PBEsol gives the (001) surface of TiMoSi4 in C2/m (21.2 Å film) a γ_surf of 1.43 J m⁻². r²SCAN+rVV10 predicts that a (100) slab of Rb2HOCl in P21/m, No. 11 (d_slab = 12.5 Å) (remark: doubtful: it includes the strain energy of another functional's geometry) has a γ_surf of 0.26 J m⁻².